Computed values

formula; symmetry; case; theory; remark; relaxed W_sep (total for the two surfaces) [J/m²]
Cu; Fm-3m; cleavage through a sheet of Y on Cu sites in the (100) plane, 3.92 Y per nm² or 1 per 4 primitive cells of the plane, neutral cell, cut between atomic planes 1.79 Å apart; DFT (r2SCAN); not checked against measurements; 2.20